DFT results

Within r2SCAN+rVV10, the etch step (*GeF)(*Si)2SiF + F2(g) → (*Si)2SiF2 + *GeF2 (F2 breaking the Si-Ge dimer bond) on F-covered Si₀.₅Ge₀.₅(100) surface (2×1, 1 F on each dimer atom) (Si site, nearest neighbors before the step: F 1.59 Å, Si 2.35 Å, Si 2.35 Å, Ge 2.47 Å, bond broken: 2.47 Å, cell area: 1.22 nm²) (remark: one random arrangement of the alloy) is found to have a change in the cell's outward dipole (after the step, with any gaseous product gone, from the surface before the step) of -0.02 e Å.